a-InGaZnO4 (cooling rate 3 K/ps), O atom (bonded to 1 In and 2 Ga at 1.81 to 2.10 Å), defect-free, quenched sample 3 by r²SCAN with semicore states (remark: such values missed their lab check; a learned potential made the glass) → ¹⁷O quadrupole coupling constant (C_Q) 3.68 MHz